compound & symmetry & theory & remark & result \\
\hline
trigonal Lu₃MgH₆ & P3̄m1 & r²SCAN & - & net magnetic moment 0.00 μB/atom \\
monoclinic Cu₂B₂S₃ & C2/m & HSE06 & - & theoretical band gap 2.81 eV \\
L21 YAu₂In & - & PBE & - & net magnetic moment 0.00 μB/atom \\
cubic MnFe₃Rh₄ & Im3̄m & r²SCAN & - & theoretical band gap 0.00 eV \\
monoclinic Mg₂Ru₅Sn₃ & C2/m & the RPA on formation and cohesion (on PBEsol's orbitals) & from white Sn & formation energy by the RPA -0.19 eV per atom \\
tetragonal AgLaOS & P4/nmm & PBE & - & bulk modulus 73 GPa \\
tetragonal BaSrRu₂O₆ & I4/mmm & r²SCAN & - & volume 12.6 Å³/atom \\
Sr2GdTaO6 & P21/c & r²SCAN & - & formation energy -3.42 eV/atom \\
LaCoGe & P213 & PBE & - & net magnetic moment 0.00 μB/atom \\
Ni3In2 & Pnma & r²SCAN & - & formation energy -0.14 eV/atom \\
V2ClF5 & Imm2 & r²SCAN & - & density 3.40 g/cm³; energy above competing phases 50 meV/atom; cohesive energy 4.84 eV/atom \\
Ba3Ir4Pb4 & I-43m & r²SCAN & - & formation energy -0.31 eV/atom \\